Within DFT-PBE, MoN2Ti (P-6m2) is found to have a volume of 9.9 Å³/atom.

Within DFT-PBEsol, ordered W0.5Mo0.5Al5 (P312) (-2% biaxial strain parallel to (0001)) is found to have a lattice constant a of 4.784 Å, a lattice constant c of 8.913 Å, a density of 5.165 g/cm³, a mean distance to the nearest neighbour of 2.736 Å, a shortest distance from W to its first shell of neighbours of 2.738 Å and a longest distance from W to its first shell of neighbours of 2.762 Å.